DFT results

Formula & Symmetry & System & Method & Remark & Result \\
\hline
anti-ThCr2Si2-type La$_2$BiO$_2$ & - & -1.6% biaxial strain in the (001) plane & revTPSS & - & density of states N(E) averaged over approximately E$_F$ ± 0.2 eV 0.149 states/eV per atom \\
Al$_5$GaSn & P4/mmm & on the lattice of Mg5GaSn & r²SCAN & - & average nearest-neighbour interatomic distance 2.883 Å; average first-shell bond length around the Al site 3.127 Å \\
TeSe$_2$ & P4$_1$2$_1$2 & - & PBEsol & - & lowest zone-center optical phonon frequency (negative if imaginary) 35.35 cm⁻¹ \\
In6As5N & P31m & -1% biaxial strain in the (10-10) plane & CHGNet 0.3.0+D3(BJ) (machine-learned potential) & - & mean atomic volume 25.6 Å^3/atom \\
Cs$_2$LiAlCl$_6$ & Fm$\bar{3}$m & +1.5% biaxial strain in the (111) plane & PBEsol & - & E(ε) − E(0) 1.854 meV atom⁻¹; mean biaxial stress (tension positive) 0.769 GPa \\
RaS$_2$ & C2/c & +0.8% biaxial strain in the (001) plane & r²SCAN & - & lowest zone-center optical phonon frequency (negative if imaginary) 51.19 cm⁻¹ \\
SnPbAuI$_7$ & P1 & - & r²SCAN & - & E$_f$ -0.58 eV per atom \\
Ti$_4$NbCu$_3$ & P4/mmm & - & LDA & doubtful: it includes the strain energy of another functional's geometry & E$_f$ -0.01 eV per atom \\